When SbSI (No. 62) is calculated with HSE06@PBE, the theoretical minimum direct band gap is 2.332 eV. When it is measured, the smallest direct gap is 1.88 eV (paraelectric, along c, 298 K, E parallel to c, absorption edge).
When a nanosheet of GeI₂ is calculated with DFT (LDA) (remark: without LO-TO splitting), the highest-frequency Γ mode without LO–TO splitting is 198 cm⁻¹.
We ran PBEsol+SOC on a nanosheet of gallium aluminum oxide (GaAlO₃) (remark: doubtful) and found that its electron affinity is 6.9 eV.
When ZrSiO₄ (No. 149) is calculated with MACE-MPA-0+D3(BJ) (machine-learned potential), the heat of formation is -3.0 eV per atom. As measured, ZrSiO4 (phase not stated) has a formation enthalpy of -2033.4 kJ/mol (298 K).